Calculated properties

Q: What does LDA give for Mg3SiO (Imma) (remark: doubtful: it includes the strain energy of another functional's geometry)?
A: The ΔE$_{f}$ is -1.18 eV/atom.

Task: estimate the MACE-MPA-0 (machine-learned potential) result for C1 Cr1 N2 Nb2 (P$\bar{3}$m1).
Answer: ΔE$_{f}$ -0.68 eV/atom